| Compound | Case | Method | Calculated VBM–CBM gap (at the transition state) [eV] |
|---|---|---|---|
| wurtzite AlN with Y on 16.7% of the cation sites | (0001) film at +2% biaxial strain, one quasi-random Al40Y8N48 cell, lowest unconstrained path found for polarization reversal in 48 formula units | HSE06 on r²SCAN+rVV10 geometries | 4.10 |